Calculated properties

Within r2SCAN+SOC, LaAuSeTe (space group R-3m) is found to have a density of states N(E) averaged over approximately E$_F$ ± 0.2 eV of 0.022 states/eV per atom.
Within r2SCAN meta-GGA, Pt$_2$CuAl (space group I4/mmm) is found to have a density of states N(E) averaged over approximately E$_F$ ± 0.2 eV of 0.225 states/eV per atom, an average band velocity magnitude at E$_F$ of 10.14 10⁵ m/s, a Hill-averaged shear modulus G$_H$ of 81.34 GPa, a modulus of elasticity (Hill average) of 217.2 GPa, an energy difference ΔE with respect to the P4/mmm phase of -12.72 meV/atom and a VRH Poisson's ratio of 0.335.
Within HSE06 hybrid DFT, ZrVSb (space group I4/mmm) is found to have a density of states N(E) averaged over approximately E$_F$ ± 0.2 eV of 0.430 states/eV per atom.
Within HSE06 hybrid DFT, SrZn$_2$SnGe (space group I4mm) is found to have a density of states N(E) averaged over approximately E$_F$ ± 0.2 eV of 0.186 states/eV per atom.
Pd$_7$Fe (space group Fm-3m) was studied in DFT-LDA, where its density of states N(E) averaged over approximately E$_F$ ± 0.2 eV equals 1.373 states/eV per atom, its spin polarization around the Fermi energy equals -26.73 % and its highest spin magnetic moment among all atomic sites equals 3.196 Bohr magnetons.
Within vdW-DF2, TiTaWPt (space group P4mm) is found to have a density of states N(E) averaged over approximately E$_F$ ± 0.2 eV of 0.779 states/eV per atom, an average band velocity magnitude at E$_F$ of 3.461 10⁵ m/s, an isotropically averaged Drude plasma energy of 4.213 eV, an unscreened plasma energy in the basal plane of 4.308 eV, a free-carrier plasma energy in the c direction of 4.018 eV and a bulk resistivity × MFP, directional mean of 11.86 10⁻¹⁶ Ω m².
TiPd$_3$ (space group I4/mmm) was studied in HSE06 hybrid DFT, where its density of states N(E) averaged over approximately E$_F$ ± 0.2 eV equals 0.297 states/eV per atom and its average band velocity magnitude at E$_F$ equals 5.517 10⁵ m/s.
Within DFT (PBEsol), cadmium germanium nitride (space group R-3m) is found to have a density of states N(E) averaged over approximately E$_F$ ± 0.2 eV of 0.175 states/eV per atom, an average band velocity magnitude at E$_F$ of 2.672 10⁵ m/s, a C$_{11}$ of 96.73 GPa, a C$_{12}$ of 50.70 GPa, a C$_{13}$ of 69.10 GPa and a C$_{33}$ of 245.2 GPa.